Simulation summary

Task: estimate the GGA-PBEsol result for Ga substituting for Sb in Sc4CuC2Sb [P-6m2] (1 in 4).
Answer: density of states within about 0.4 eV of the Fermi level 0.490 states/eV per atom

Q: What does GGA-PBEsol give for the (11-20) face of trigonal Ni2RhTe6 [P-31m] (6.7 Å thick film)?
A: The density of states within about 0.2 eV of the Fermi level is 0.775 states/eV per atom.